{"formula": "orthorhombic WB", "xc": "PBEsol", "lattice constant a [Å]": 3.153, "lattice constant b [Å]": 8.452, "lattice constant c [Å]": 3.082, "density [g/cm³]": 15.74, "mean distance to the nearest neighbour [Å]": 2.086, "experiment": "a = 3.19 Å (oC8, on the paper's own axes), density 16 g/cm³ (β)"}